Ta2V2CrRh [P-1] by DFT (PBEsol) => electronic density of states near the Fermi level (within about 0.4 eV) 0.800 states/eV per atom, ΔE relative to the Amm2 configuration 24.83 meV atom⁻¹
NbSn2PtS8 [#10] by vdW-DF2 => electronic density of states near the Fermi level (within about 0.4 eV) 0.294 states/eV per atom
Nb3Ru5Ni4 [#47] by r²SCAN+rVV10+SOC => electronic density of states near the Fermi level (within about 0.4 eV) 0.765 states/eV per atom
CsCl-type MnNi by r²SCAN+rVV10 (remark: doubtful: the cell's symmetry or starting geometry may have kept it from a lower structure) => electronic density of states near the Fermi level (within about 0.4 eV) 0.548 states/eV per atom, largest atomic spin magnetic moment 3.840 μB, orbital moment of the most magnetic element 0.008 μB
Pd8Sn2Bi [#12] by r²SCAN+SOC => electronic density of states near the Fermi level (within about 0.4 eV) 0.429 states/eV per atom
TiNbPt14 [#2] by DFT (PBEsol) => electronic density of states near the Fermi level (within about 0.4 eV) 0.887 states/eV per atom
MgAg2TeSe4 [Imma], -0.5% biaxial strain in the (010) plane by DFT (r2SCAN) => electronic density of states near the Fermi level (within about 0.4 eV) 0.280 states/eV per atom, strain energy E_s 0.290 meV atom⁻¹, direction-averaged in-plane stress σ_ip (positive for tension) -0.435 GPa
InGeBi [#62] by TM (remark: doubtful) => electronic density of states near the Fermi level (within about 0.4 eV) 0.477 states/eV per atom
Zn3Ge [#59], in the unit cell of Cu3Ge by DFT (r2SCAN) => electronic density of states near the Fermi level (within about 0.4 eV) 0.264 states/eV per atom
ordered MgPt5As1.5P0.5 [#5], in the unit cell of Mg2Ni10As3P by HSEsol => electronic density of states near the Fermi level (within about 0.4 eV) 0.262 states/eV per atom
SrNiPdInSi [#28] by AM05 => electronic density of states near the Fermi level (within about 0.4 eV) 0.585 states/eV per atom
Cu6SnO8 [Fm-3m], at 1.5 GPa by DFT (r2SCAN) => electronic density of states near the Fermi level (within about 0.4 eV) 0.429 states/eV per atom
pyrochlore lead metastannate, pressure: 2 GPa by DFT (LDA) => electronic density of states near the Fermi level (within about 0.4 eV) 0.627 states/eV per atom
Ta2RuCo [#123] by DFT (LDA) => electronic density of states near the Fermi level (within about 0.4 eV) 1.067 states/eV per atom, largest atomic spin magnetic moment 0.881 μB
Ca3Sc2O7 [I4/mmm], on the lattice of Ba3Sc2O7 by SCAN+rVV10 (remark: doubtful: the average over energy may be far from the value at the Fermi level itself, and can even change the other way) => electronic density of states near the Fermi level (within about 0.4 eV) 0.943 states/eV per atom
Nb2MnCu9 [#123] by DFT (PBEsol) (remark: not the ground state) => electronic density of states near the Fermi level (within about 0.4 eV) 1.181 states/eV per atom, spin polarisation near the Fermi level -19.60 %, largest atomic spin magnetic moment 3.787 μB
CoIr2Ni3GeSi5 [#25] by DFT (PBEsol) => electronic density of states near the Fermi level (within about 0.4 eV) 0.344 states/eV per atom, spin polarisation near the Fermi level -8.91 %, largest atomic spin magnetic moment 0.464 μB
CuMnZrS4 [Imma] by DFT (PBEsol) => electronic density of states near the Fermi level (within about 0.4 eV) 0.452 states/eV per atom, spin polarisation near the Fermi level 6.24 %, largest atomic spin magnetic moment 3.117 μB
Au6Ag5 [#71] by DFT (r2SCAN) => electronic density of states near the Fermi level (within about 0.4 eV) 0.232 states/eV per atom
ordered NiSe1.5S0.5 [#12] by DFT (LDA) => electronic density of states near the Fermi level (within about 0.4 eV) 0.492 states/eV per atom
BaSrZrTaO6 [#119] by HISS+SOC => electronic density of states near the Fermi level (within about 0.4 eV) 0.177 states/eV per atom
TaWB [#127] by BLYP => electronic density of states near the Fermi level (within about 0.4 eV) 0.436 states/eV per atom
Ni2N (dinickel nitride) [#60], in the unit cell of Mn2N by DFT (r2SCAN) => electronic density of states near the Fermi level (within about 0.4 eV) 0.926 states/eV per atom
In3AsSb2 [#164], P3m1 ordering, 33% unlike pairs by DFT (r2SCAN) (remark: doubtful: a label or description may not fit the structure that was computed) => electronic density of states near the Fermi level (within about 0.4 eV) 0.505 states/eV per atom, total energy with respect to the P-3m1 configuration with 33% unlike-atom pairs -0.107 meV atom⁻¹